Calculations on Li3Ba3Lu2BiO9 [C2221] with DFT (r2SCAN) yield an elastic shear modulus of 46 GPa and an E of 119 GPa.
Calculations on ordered Hf2IrPdSnSb0.5As0.5 [Pm] with DFT (r2SCAN) yield a K0 of 152 GPa.
With DFT (r2SCAN), we obtain for Mg4CrRhV6O16(10-11) surface [R-3m] a r2SCAN-calculated energy of nondissociative adsorption of CH4 of -0.56 eV.
Calculations on CuHgSeBr(210) surface [Pmma] with r2SCAN+rVV10 yield a specific surface energy of 0.38 J/m^2.
Calculations on Ba2PbCeO6 [P21/c] with hybrid DFT (HSE06) yield a computed energy band gap of 3.70 eV.
With DFT (r2SCAN), we obtain for Zn3Si7P6 [I-43m] a mean atomic volume of 19.3 Å³/atom.
With DFT (r2SCAN), we obtain for NaGa2Hf2N5 [P63mc] a ρ of 8.01 g cm⁻³, a formation energy with respect to competing phases of 50 meV atom⁻¹ and an E_coh of 5.55 eV atom⁻¹.
Calculations on L21 Ru2TaAl (temperature: 300, bands: hse06, doping: 20) with Boltzmann transport with scattering in proportion to the density of states (r2SCAN's bands fitted to HSE06's, with spin-orbit coupling) yield an n-type Seebeck coefficient S (n = 10²⁰ cm⁻³, T = 300 K, scattering rate ∝ DOS) of -37 uV/K and a Seebeck coefficient at room temperature and a hole concentration of 10²⁰ cm⁻³ (scattering rate proportional to the DOS) of 53 uV/K.
Calculations on MgZn2As2 [P42/nmc] with DFT (r2SCAN) yield a ρ of 4.77 g cm⁻³ and an E_coh of 2.47 eV atom⁻¹.
Calculations on KNaBiCu4O8 [Pc] with DFT (r2SCAN) (remark: the magnetic order is undecided) yield a magnetization M of 0.07 μB per atom.
Calculations on KPa3O8 [R-3m] with hybrid DFT (HSE06) yield a computed Eg (direct) of 4.68 eV.
With hybrid DFT (HSE06), we obtain for Ga4Al2O9 [C2/m] (carriers: electrons) a min[E_CB2(k) − E_CB1(k)] for k near the CBM (HSE06, up to 5 eV) of 0.75 eV.
With DFT (r2SCAN), we obtain for Au4HgSb12 [Im-3] a mean atomic volume of 27.7 Å³/atom.
With DFT (r2SCAN), we obtain for MgIr2O6(210) surface [P42/mnm] a specific surface energy of 1.64 J/m^2.
Calculations on monoclinic lutetium(III) oxide with DFT (r2SCAN) yield a magnetization M of 0.00 μB per atom.
With hybrid DFT (HSE06), we obtain for Ga2O3 [Ia-3] a magnetization M of 0.00 μB per atom.
Calculations on BaBeO2 [I-42d] with DFT (r2SCAN) yield an E_f of -2.71 eV atom⁻¹.
With r2SCAN+rVV10, we obtain for Sc3S4 [R-3m] a mean atomic volume of 20.3 Å³/atom.
Calculations on Cu6AuO8 [Immm] with DFT (r2SCAN) yield a computed energy band gap of 0.00 eV.
With DFT (r2SCAN), we obtain for RuGe8Te2 [P-3m1] an E_f of -0.03 eV atom⁻¹.
With vdW-DF3-opt2, we obtain for Al(NH2)F2 [Cc] a mean atomic volume of 8.1 Å³/atom.
Calculations on titanium diboride(110) surface [I41/amd] with DFT (PBEsol) yield a specific surface energy of 3.69 J/m^2.
Calculations on AgIn3Sb2Te2 [P-4m2] with HSE06+D3 yield an E_f of -0.20 eV atom⁻¹.
With DFT (r2SCAN), we obtain for ZrAsP [C2/m] a magnetization M of 0.00 μB per atom.
With DFT (r2SCAN), we obtain for Ca4GeSi [Pmc21] an elastic shear modulus of 24 GPa and an E of 59 GPa.
Calculations on Y2Ir6B [Fm-3m] with DFT (r2SCAN) yield an E_f of -0.71 eV atom⁻¹.
With DFT (r2SCAN), we obtain for cobalt diboride [Pmmn] a largest local moment of 0.85 μB, a saturation magnetic polarisation Js of 0.45 T, an unsigned degree of spin polarisation at EF of 29 % and a FM stabilisation energy against the most favourable competing order of 31 meV per magnetic atom.
With DFT (r2SCAN), we obtain for Ti2V2AlC3 MAX phase an elastic shear modulus of 164 GPa and an E of 390 GPa.
With r2SCAN+D4, we obtain for monoclinic LaBiOS2 a mean atomic volume of 23.0 Å³/atom.
Calculations on CsRh3O6 [Cmcm] with DFT (r2SCAN) yield a mean atomic volume of 16.9 Å³/atom.
Calculations on LaBiW2O9 [P21/c] (ISPIN = 1) with DFT (r2SCAN) yield an E_f of -2.48 eV atom⁻¹.
With r2SCAN+rVV10, we obtain for CaGa2As2 [R-3m] a ρ of 4.83 g cm⁻³, a formation energy with respect to competing phases of -22 meV atom⁻¹ and an E_coh of 3.65 eV atom⁻¹. Experimentally, CaGa2As2 (trigonal) has a density of 4.793 g/cm³ (200 K, calculated from X-ray cell).